Calculated properties

Within DLPNO-CCSD(T)/CBS//B3LYP-D4 plus ωB97M-V/SMD solvation, the aqueous reaction CH3C(O)OOH + SiH2(OH)(SiH2PH2) → CH3COOH + SiH2(OH)(OSiH2PH2) (undissociated molecules at 1 mol/L in pure water, no explicit solvent) (remark: checked against only a few measurements) is found to have a reaction Gibbs energy Δ_rG at 25 °C of -545.1 kJ/mol.
A freestanding 0.94-nm-diameter nanowire oriented along the [101̄0] direction of Ru (space group P6₃/mmc) (24 atoms per unit cell) was studied in RPBE on rescaled r2SCAN geometries (remark: functionals differ widely on its moments), where its g(E_F), electronic density of states per atom at the Fermi level equals 1.58 states/(eV atom).
The initial uptake of bis(cyclopentadienyl)dihydridomolybdenum after the inhibitor acetylacetone (enol) (100 Pa; a full layer wherever it stays) on clean Mo(110) compared with amorphous SiO₂ with an OH density of 4.1 nm⁻² (P_prec = 10 Pa) was studied in transition-state theory on optB88-vdW//r2SCAN+rVV10 (no better than guessing on published processes) (remark: r2SCAN+rVV10 missed its lab check on sticking probabilities; first steps on ideal surfaces, not a film's selectivity; one patch of a glass that a learned potential made; the slab has a lower form; this approach missed its lab check on selectivity; uptake on Mo(110) may be too high; uptake on SiO2 may be too high), where its log10 of the uptake rate ratio of Mo(110) to SiO₂ at 350 °C equals -25.7.
A surface O atom (bonded to 3 Zr, and to Zr of the adsorbate; 0.9 Å below the adsorbate-free surface's top heavy atom) beside the adsorbed product of the step O-Zr(C5H5)(NMe2)2* + O3 → O-Zr(NMe2)2(C5H5O3)* (earlier: ZrCp(NMe2)3 binds at O-H and loses NMe2 as HNMe2) on hydroxylated m-ZrO₂(1̄11) at a bridging OH coverage of 4.5 nm⁻² (θ = 0.75 nm⁻²) was studied in r2SCAN ΔSCF on r2SCAN+rVV10 geometries (remark: its lab check passed, but had no case like this; the product may have lower forms), where its O 1s XPS peak position on a binding-energy scale zeroed at the adsorbate-free surface's vacuum level and calibrated with one measured line equals 534.65 eV, its O 1s chemical shift referenced to the substrate's own O 1s line equals -0.01 eV, its ΔBE_initial(O 1s) vs. substrate peak equals 0.07 eV and its O 1s core-level shift from the substrate line (final-state part only) equals -0.08 eV.
BuPO3H2 adsorbed on hydroxylated anatase TiO2(001), with 4.7 terminal OH per nm² (non-dissociative adsorption, θ = 0.78 nm⁻²) was studied in ωB97M-V//r2SCAN+rVV10 (remark: not checked against measurements; the real surface's reconstruction is left out), where its energy of adsorption, negative when adsorption is favorable equals -1.78 eV.
An ordered monolayer of the sulfonic acid C18H38O3S (R-SO3H → RSO3* + ½ H2, R = octadecyl) on bare Cu(100) substrate (3.94 molecules/nm², 1 per cell) was studied in optB88-vdW on rev-vdW-DF2 geometries (remark: this kind of calculation missed its lab check; such changes were mostly too negative; noisy by about 0.05 eV), where its work function difference (coated minus uncoated) equals 0.21 eV.
A Cuᵢ-C_Si pair in α-quartz SiO₂ (charge 0, spin 1/2, about C2 symmetry, nucleus: O with 1 C at 1.28 Å and 1 Si at 1.67 Å, 2.82 Å from the atom with the most spin, mean of 2 alike) was studied in hybrid DFT (HSE06), where its ¹⁷O A-tensor eigenvalue of smallest magnitude equals -5.91 MHz, its ¹⁷O A-tensor eigenvalue of intermediate magnitude equals -9.19 MHz, its ¹⁷O principal hyperfine coupling constant (largest in magnitude) equals -23.9 MHz and its core-polarization contribution to the ¹⁷O isotropic hyperfine coupling constant equals 2.44 MHz.
Within PBEsol on r2SCAN geometries, interstitial Zn in amorphous CaMgSi₂O₆ (ε_F = E_g/2, referenced to the VBM) (remark: not checked against measurements; a learned potential made the glass) is found to have a minimum-energy charge state q of 2 e.
Within RPBE//r2SCAN+rVV10, the etch step *Al + *OH + HF(g) + NH3(g) → *Al-F + H2O(g) + NH3(g) (HF turning OH into H2O, with NH3 as the proton's relay) on AlN(0001) with 75% of the top-layer Al atoms terminated by OH and 25% by H₂O (cell area 1.00 nm²) (remark: not checked against measurements; a better way to the gas may need less; other bonds change too; the polar slab has an unscreened field; the surface is metastable, as it has a lower form) is found to have an energy required to desorb both gaseous products of 0.05 eV.
One Ne atom in organosilicate glass (SiCOH) with one methyl group to three Si (modelled as Si30C10O55H30) (at one cell's lowest site, centred 2.41 Å from the nearest atom of the undisturbed glass, closest contact Ne to H 2.53 Å) was studied in PBE0-D3(BJ) on r2SCAN+rVV10 geometries (remark: not checked against measurements; the glass is a bond-switching model), where its incorporation energy relative to the isolated gas species (negative if bound) equals -0.07 eV.
Within r2SCAN on r2SCAN+rVV10 geometries, a surface Mo atom (bonded to O and 10 Mo, and to Cl of the adsorbate; 1.1 Å below the adsorbate-free surface's top heavy atom; one of 4 alike) beside the adsorbed product of the step TiCl4 → TiCl3* + Cl* on Mo(110), with half a layer of O in threefold hollows (2×1) (coverage 0.89 per nm²) (remark: the product may have lower forms) is found to have a ground-state Bader charge of Mo of 0.35 e, a Bader atomic charge q(Mo) in the core-hole final state, hole charge counted of -0.09 e and a spread of initial-state Mo 3d5/2 binding-energy shifts over like sites (maximum minus minimum) of 0.35 eV.
a near-interfacial H_i defect in the a-HfO₂/single-layer WS₂ heterostructure (0.4 Å into the monolayer WS2 from interface 2, bonded to 1 O at charge +1, bonded to 1 Hf at charge -1) was studied in r2SCAN+rVV10 (remark: one site in one model; the same calculation in HSE06 missed its lab check), where its effective correlation energy U_eff at charge state 0 equals -3.12 eV.
Within B2GP-PLYP-D3(BJ)//ωB97X-D3(BJ), gaseous IrO2(OH)2 (name: dihydroxodioxoiridium) (remark: not checked against measurements) is found to have a vertical ionisation energy (VIE) of 8.81 eV, an adiabatic ionisation potential (AIP) of 8.86 eV, a vertical electron affinity (VEA) of 1.87 eV and an AEA of 3.34 eV.
The reaction SiCl4(g) + H* → SiCl3* + HCl(g) (exchange with a surface group; the two bonds swap partners) at a surface Si atom at a step's edge on H-covered Si(001)-2×1 with unrebonded SB steps (4.73 nm² cell) was studied in transition-state theory on HSE06-D3(BJ)//r2SCAN+rVV10 (remark: not checked against measurements), where its log10 of the rate constant in s⁻¹ from the adsorbed state at 800 °C equals 1.3 and its log10 of the rate constant in s⁻¹ from the adsorbed state at 1000 °C equals 3.1.
gaseous MoH(CO)3 (name: tricarbonylhydridomolybdenum) was studied in ωB97M-V//ωB97X-D3(BJ), where its Mo 4d weight in the excess-electron MO of the relaxed anion equals 29 %, its O 2p weight in the excess-electron MO of the relaxed anion equals 22 %, its C 2p weight in the excess-electron MO of the relaxed anion equals 18 %, its H 1s weight in the excess-electron MO of the relaxed anion equals 15 %, its Mo 5s weight in the excess-electron MO of the relaxed anion equals 12 % and its fraction of the relaxed anion's excess-electron orbital outside the occupied free-atom shells equals 4 %.
Within TASK on r2SCAN geometries, In₂O₃ (space group Ia-3) with 6.25% of the In atoms replaced by Zr (1.9×10²¹ cm⁻³) (periodically repeated neutral dopants, site with 6 O neighbors and point symmetry 2, r2SCAN lattice constants of the pristine host, no SOC) (remark: not checked against measurements; another form is close in energy, and other methods may prefer it) is found to have a number of free electrons donated by each dopant atom of 1.
P21/c-phase HfO₂ with an uncompensated oxygen-vacancy concentration of 1.56% of oxygen sites (sharing the in-plane lattice of the polar phase's (111) film at +2% biaxial strain, in the orientation where its own energy is lowest, Hf₃₂O₆₃ computational cell) was studied in HSE06 on r2SCAN+rVV10 geometries (remark: not checked against measurements), where its calculated E_gap (counting any defect levels) equals 2.8 eV.
An O atom (neighbours In at 2.09 Å (which has 5 O), In at 2.09 Å (6 O), In at 2.11 Å (5 O)) in amorphous-phase In₂O₃ (defect-free, melt-quenched sample 1, broadened by 1 eV, energy scale aligned to the experimental peak of ZnO) was studied in LAK with a full core hole on r2SCAN geometries (remark: such values missed their lab check; a learned potential made the glass), where its oxygen K-edge XAS onset (0.25 Mb cross-section threshold) equals 530.98 eV, its center of gravity of the O K-edge absorption from 528 to 548 eV equals 538.20 eV, its location of the 1st of 2 maxima in the O K-edge absorption cross-section equals 533.2 eV and its O K-edge absorption peak energy (2nd of 2 peaks) equals 537.8 eV.
Within PBE0-D3(BJ), gaseous TiCpBr3 is found to have a molecular dipole of 4.30 D, an orbital energy of the HOMO of -7.57 eV, a calculated HOMO-LUMO energy gap of 4.60 eV, a zero-point vibrational energy of 232.5 kJ/mol, an absolute entropy at 298 K (standard state) of 456 J/(mol K) and a strongest infrared absorption peak, harmonic wavenumber of 850 cm-1.
An O atom (neighbours Ga at 1.89 Å (which has 4 O), Ga at 1.91 Å (4 O), Zn at 2.08 Å (4 O), Zn at 2.14 Å (4 O); 2.8 Å from the defect) at an O vacancy (charge 0; the missing O was bonded to 2 Ga and 1 Zn; nearest metals Ga at 1.3 Å, Zn at 1.9 Å, Ga at 2.5 Å, Ga at 3.1 Å and Zn at 3.4 Å) in amorphous-phase InGaZnO₄ was studied in DFT (r2SCAN) (remark: not checked against measurements; a learned potential made the glass; with the core hole its sign may differ), where its initial-state chemical shift of the O 1s binding energy from its mean in the defect-free film equals 1.08 eV and its O 1s binding energy shift without final-state effects, relative to the same atom in the absence of the defect equals 0.48 eV.
The As_O defect in β-Ga₂O₃ (threefold-coordinated O site with two tetrahedral Ga neighbors, -1 charge state, As displaced off-site, free-carrier scattering neglected, defect concentration 1×10²⁰ cm⁻³) was studied in PBEsol (partly with r2SCAN force constants) + T-matrix and Boltzmann transport (remark: the same calculation in r2SCAN missed its lab check on dopants that give free carriers; the defect's scattering is probably a little low; the longest shear waves are probably too slow), where its mean defect scattering rate of 1 THz phonons equals 1.4 ns⁻¹.
a Si vacancy near the interface of SiO2 on Si0.75Ge0.25(001) strained to Si (0.6 Å into the Si0.75Ge0.25 from interface 2, at a site bonded to 2 O + 2 Si) was studied in hybrid DFT (HSE06) (remark: one site in one model), where its net spin moment, q = +1 equals 1 μ_B, its shortest O-Si distance across the vacancy in charge state +1 equals 1.63 angstrom and its highest Hirshfeld atomic spin density, on Si, q = +1 equals 0.53 μ_B.
Within ωB97M-V//ωB97X-D3(BJ), CoOF₂⁻(g) → CoF₂⁻(g) + O(g) (remark: not checked against measurements; unsure, as CCSD(T) disagrees) is found to have a fragmentation energy at 0 K of 3.90 eV.
Within PBE0-D3(BJ)/SMD//B3LYP-D4, Si-C cleavage by HF₂⁻(aq) in SiF₃-CH(SiH₃)₂ (cluster model for SiC or SiCO) (associative pathway, 3 additional explicit waters, etchant concentration 1 mol/L) (remark: this method missed its lab check; the change with temperature is unreliable) is found to have a log₁₀(k_TST/s⁻¹) per bond (80 °C, [etchant] = 1 M) of -4.0.